According to r²SCAN, Ta3VW4(110) surface in P4/mmm (11.2 Å film) has a work function of 4.84 eV.

At the HSE06 level, Mo substituting for Ru (site 5 of 5) in Ru5Ir2Ni3 in P3m1 (20% Mo) shows a density of states within about 0.4 eV of the Fermi level of 0.485 states/eV per atom, a spin polarisation near the Fermi level of -1.82 %, a net spin moment of the cell of 3.304 μB and a largest spin moment on one atom of 1.270 μB.

At the PBEsol level, Ca3Sr4(110) surface in I4/mmm (9.7 Å film) shows a surface energy of 0.44 J/m2.

At the HSE06 level, As2FeRhSr(100) surface in I-4m2 (7.9 Å film) shows a theoretical band gap of 0.00 eV.

At the HSE06 level, the (101) surface of LaZnPO in P4/nmm (10.9 Å film) shows a mean distance to the nearest neighbour of 2.353 Å, a distance between the film's outermost nuclei of 9.937 Å and a shortest distance between two atoms of 2.204 Å.

At the HSE06 level, the neutral point defect Au_Mg in AuBaMg in P-6m2 (24-atom cell) shows a density of states within about 0.4 eV of the Fermi level of 0.617 states/eV per atom.

According to vdW-DF3-opt2, Ca2Cl2Te in P-3m1 has an energy of formation of -2.24 eV/atom.

According to r²SCAN+D3(BJ), the (001) surface of TiV in P4/nmm (12.9 Å film) has a surface energy of 2.00 J/m2.

At the r²SCAN level, the neutral point defect Va_Mg (12-fold site) in Mg2Rh in Cmcm (36-atom cell, Mg-rich) shows a defect formation energy of 0.83 eV.

At the MACE-MPA-0 (machine-learned potential) level, the neutral point defect O_i in BiCa2O6Ta in R-3 (30-atom cell, from the pure elements) (remark: doubtful: the cells may differ in a second way, such as a distortion that only some of them made, so their differences needn't come from the stated change) shows a defect formation energy of 0.18 eV.

At the DSH level, a neutral O interstitial in Cs3SO4F in P-43m (36-atom cell) (remark: doubtful: the run may have ended in a false, metastable or unconverged electronic or spin state) shows a theoretical widest gap near the Fermi level of 4.428 eV and a theoretical gap between filled and empty levels of 0.000 eV.

At the r²SCAN+SOC level, C2Hf4N3Nb in Cm shows a density of states within about 0.4 eV of the Fermi level of 0.268 states/eV per atom.

At the BLYP level, Ca substituting for Pt in PtCoO2 in R-3m (14.3% Ca) shows a density of states within about 0.4 eV of the Fermi level of 0.188 states/eV per atom.

At the HSE06 level, Bi2CsRbS4(100) surface in C2 (19.6 Å film) shows a theoretical smallest direct gap of 2.668 eV.

According to HSE06, the point defect Ca_Zn in Cu2GeTe4Zn in I-4 (1 in 4) has a theoretical gap between filled and empty levels of 0.797 eV.

At the r²SCAN+SOC level, the (110) surface of HfIrCuAl in F-43m (8.8 Å film) shows a theoretical band gap of 0.00 eV.